Calculated properties

formula; space group; theory; remark; magnetization M [μ_B/atom]
CuTi4Se8; F-43m; r²SCAN+rVV10; the magnetic order is undecided; 0.04